DFT results

formula  system  functional  remark  W 4f7/2 core-level binding energy relative to E_F (calibrated against one experimental peak) [eV]  ΔBE(W 4f7/2) vs. the substrate peak [eV]
bare W(110)  surface W atom (bonded to 10 W, and to Al of the adsorbate; level with the adsorbate-free surface's top heavy atom; W-W 2.64 to 3.30 Å, W-adsorbate Al 2.70 Å; one of 2 alike) beside the adsorbed product of the step AlMe3 → AlMe2* + Me*, coverage 0.88 per nm²  RPBE ΔSCF on r²SCAN+rVV10 geometries  its lab check passed, but had no case like this; the product may have lower forms  30.93  -0.46